RPBE run on Nb adatom on Al/Nb-terminated D022 Al3Nb(112), surface reconstruction not considered (remark: the same calculation in r2SCAN missed its lab check on pure metals' adatoms; its lowest form is Nb on Al's site plus Al adatom; a lower path may exist; uses lower magnetic states in which it wasn't relaxed) finished: saddle-point energy Esp for jumps transverse to [111̄], measured from the unreconstructed defect = 0.66 eV
r²SCAN run on tetragonal pentatungsten trisilicide (I4/mcm, tetragonal), Wᵢ center (remark: this method missed its lab check on diffusion in compounds; its lowest form is W on Si's site plus Si interstitial; a lower path may exist) finished: Esp − E_unrec (∥ c), saddle point minus unreconstructed defect = 1.66 eV
RPBE run on Ti-site vacancy at the Si/Ti-terminated (130) facet of TiSi₂ (C49), non-reconstructed surface, lowest-γ termination (remark: the same calculation in r2SCAN missed its lab check on pure metals' adatoms; its lowest form is Si vacancy plus Ti vacancy plus Si adatom; a lower path may exist; uses lower magnetic states in which it wasn't relaxed; this ideal face wouldn't be stable in equilibrium) finished: saddle-point energy Esp for jumps transverse to [001], measured from the unreconstructed defect = 3.44 eV
GGA-PBEsol run on hexagonal Al₅W (P6₃22, hexagonal), Wᵢ center (remark: the same calculation in r2SCAN missed its lab check on diffusion in compounds; its lowest form is W on Al's site plus Al interstitial; a lower path may exist; may depend on the cell's size) finished: Esp − E_unrec (∥ c), saddle point minus unreconstructed defect = 0.34 eV